First-principles data

Mo3P (space group I-42m), (110) surface, ending in Mo over 2 Mo | r²SCAN | direction-averaged surface stress (tensile positive) 0.2 N/m